Compound  Case  Functional  Remark  Result
cleavage of the Al–EtCp bond in adsorbed Al(CH3CH(CH2)CH3)2(EtCp) to give Al(CH3CH(CH2)CH3)2* + EtCp* on RuAl(100), Al-terminated  -  harmonic transition-state theory on rev-vdW-DF2  this method missed its lab check on barriers; an adsorbate's ring lies on the surface, and has nearly left its metal; no saddle, and the path may rise further  decadic logarithm of the forward rate coefficient in s⁻¹ at 200 °C 11.5; decadic logarithm of the forward rate coefficient in s⁻¹ at 300 °C 11.6; decadic logarithm of the forward rate coefficient in s⁻¹ at 400 °C 11.7
reaction Ru(dmbd)(CO)3(g) + 3 CH3OH(g) → Ru(s) + dmbd(g) + 6 HCHO(g)  dmbd: 2,3-dimethylbutadiene  optB88-vdW//rev-vdW-DF2  this method missed its lab check, putting depositions too far uphill  electronic energy of reaction 5.01 eV; reaction free energy at 200 °C with each gas at 1 bar 2.42 eV; reaction free energy at 300 °C with each gas at 1 bar 1.99 eV; reaction free energy at 400 °C with each gas at 1 bar 1.55 eV
reaction MoCl5* + Si* → MoCl4* + SiCl* on Mo/Si-terminated tetragonal MoSi2(110)  -  rev-vdW-DF2  -  TS Mo···Cl distance (bond cleavage) 3.80 Å; r(Cl···Si) of the newly forming bond in the transition structure 2.39 Å; magnitude of the TS imaginary frequency with the slab atoms held fixed 36 cm⁻¹; q_ads(TS), net Bader charge -1.07 e; ZPE difference between transition state and initial state -0.01 eV
α-AlF3  Mn(Al) defect  DD-RSH-CAM  this charge state isn't settled  shortest Mn–F separation, defect charge 0 1.83 Å; displacement of Mn from the lattice site in charge state 0 0.00 Å; shortest Mn–F separation, defect charge -1 2.01 Å; displacement of Mn from the lattice site in charge state -1 0.00 Å